{"formula": "θ-Ni2Si", "case": "(10-10) surface, outermost layer NiSi, subsurface 2 Ni", "xc": "r2SCAN", "surface formation energy [J/m2]": 2.2}
{"formula": "monoclinic ZrF4", "sg": "P2_1/c, No. 14", "case": "antimony at the zirconium position", "xc": "r²SCAN with HSE06 band edges", "emission linewidth at 300 K for hole capture by the -1 charge state [eV]": 0.81}
{"formula": "NiAs-type ScTe", "sg": "P63/mmc", "case": "dilute Mn solute", "xc": "r²SCAN+rVV10", "remark": "it replaces Sc", "dissolution energy at saturation [eV]": 1.21, "volume change [Å³ per solute atom]": -2.5, "solute magnetic moment [μ_B]": 4.3}
{"formula": "ThCr2Si2-type SrCo2P2", "sg": "I4/mmm, No. 139", "case": "(101) surface, outermost layer P, subsurface Co", "xc": "r2SCAN", "change in distance of the outermost P atoms from the slab midplane on relaxation [Å]": 0.00}
{"formula": "rhombohedral LaOF", "case": "terbium at the lanthanum position", "xc": "r²SCAN with HSE06 band edges", "remark": "further charges may be stable", "no-phonon line energy for electron trapping by the defect in charge state +1 [eV]": 5.05, "reorganisation energy λ for electron capture by a centre of charge +1 [eV]": 1.54, "average phonon energy ⟨ħω⟩ for electron trapping at a defect of charge +1 [meV]": 45, "HR factor S, lower limit (e⁻ capture, charge state +1)": 34.1, "classical energy barrier to non-radiative electron capture by the defect in charge state +1 [eV]": 1.99, "emission peak energy for radiative electron capture in charge state +1 [eV]": 3.50}
{"formula": "AlN", "case": "gallium–silicon defect pair (Ga_Al–Si_Al)", "xc": "r2SCAN", "metastable trap level E_t − E_v (0/−1) [eV]": 4.66}
{"formula": "β-B2O3", "sg": "Cmc21", "case": "interstitial O, in the growth that favours it most", "xc": "r²SCAN with HSE06 band edges", "formation energy at the VBM for charge state +2 [eV]": 1.96, "formation energy at the VBM for charge state +1 [eV]": 2.22, "formation energy at the VBM for charge state 0 [eV]": 4.83, "formation energy at the VBM for charge state -1 [eV]": 9.39, "formation energy at the VBM for charge state -2 [eV]": 13.64}
{"formula": "W", "sg": "Im-3m", "case": "dilute Pt solute", "xc": "r2SCAN", "remark": "it replaces W", "impurity solution energy relative to its pure element [eV]": 1.03, "dissolution energy at saturation [eV]": 1.55, "volume change [Å³ per solute atom]": -0.2, "maximum binding energy between the solute and a neighbouring vacancy [eV]": 0.82}